an O dangling bond (backed by two Al) near the interface of amorphous Al2O3 on monolayer MoS2 (2.1 Å into the amorphous Al2O3 from interface 2, total charge 0, reaction: O-H → bare O + H on a nearby anion) was studied in r²SCAN+rVV10 (remark: one path at one site in one model; not checked against measurements), where its energy of the initial state relative to the neutral passivated site alone equals 0.06 eV, its energy of the transition state relative to the neutral passivated site alone equals 1.48 eV and its energy of the final state relative to the neutral passivated site alone equals 1.02 eV.